Calculated properties

orthorhombic silver manganese selenide (Ag<sub>8</sub>MnSe<sub>6</sub>) in Pmn2<sub>1</sub>; DFT-r2SCAN; electron occupation of the 4d subshell per silver atom: 9.8; barycentre of the filled part of the Ag 4d band referenced to the Fermi energy: -3.90 eV; electron occupation of the 3d subshell per manganese atom: 5.4; barycentre of the filled part of the Mn 3d band referenced to the Fermi energy: -3.01 eV; electron occupation of the 4p subshell per selenium atom: 4.8; barycentre of the filled part of the Se 4p band referenced to the Fermi energy: -2.96 eV
orthorhombic strontium gallium germanide (SrGaGe) in Imm2; DFT-r2SCAN; electron occupation of the 4s subshell per gallium atom: 1.2; barycentre of the filled part of the Ga 4s band referenced to the Fermi energy: -7.38 eV; electron occupation of the 4p subshell per gallium atom: 2.5; barycentre of the filled part of the Ga 4p band referenced to the Fermi energy: -3.37 eV; electron occupation of the 4s subshell per germanium atom: 1.3; barycentre of the filled part of the Ge 4s band referenced to the Fermi energy: -9.32 eV